DFT results

Calculations on a P$_\text{B}$ center in orthorhombic CrB$_4$ (Immm, #71) (substituted fraction x = 1/24) with hybrid DFT (HSE06) yield a density of states within about 0.4 eV of the Fermi level of 0.098 states/eV per atom.
With r2SCAN+rVV10, we obtain for CrTi2NbN4 (P2/m) a density of states within about 0.4 eV of the Fermi level of 0.463 states/eV per atom, a spin polarisation near the Fermi level of 9.15 % and a largest spin moment on one atom of 2.324 μB.
With DFT (PBEsol), we obtain for rhombohedral VTi$_2$WC$_4$ (R$\bar{3}$m, #166) a density of states within about 0.4 eV of the Fermi level of 0.365 states/eV per atom.
With DFT (PBEsol), we obtain for Y2Au2Hg3 (C2/m) a density of states within about 0.4 eV of the Fermi level of 0.534 states/eV per atom.
With hybrid DFT (HSE06), we obtain for a neutral V$_\text{Mo}$ center (site 1 of 2) in trigonal Mo$_2$NbHfN$_4$ (P3m1, #156) (32-atom supercell) a density of states within about 0.4 eV of the Fermi level of 0.304 states/eV per atom.
With DFT (r2SCAN), we obtain for a Ni$_\text{Fe}$ center (site 5 of 5) in rhombohedral CoFe$_5$Mn$_2$ (R3m, #160) (x_Ni = 5%) (remark: doubtful: the cells may be in different spin or electronic states, so their differences needn't come from the stated change) a density of states within about 0.4 eV of the Fermi level of 0.757 states/eV per atom and a net spin moment of the cell of 89.68 μB.
With DFT (r2SCAN), we obtain for a neutral N$_\text{i}$ center in tetragonal AlCu$_3$Ca$_2$Ge$_4$ (P$\bar{4}$m2, #115) (30-atom supercell) a density of states within about 0.4 eV of the Fermi level of 0.262 states/eV per atom.
Calculations on Ag substituting for Cu in ScCu4In (F-43m) (1 in 16) with hybrid DFT (HSE06) yield a density of states within about 0.4 eV of the Fermi level of 0.195 states/eV per atom.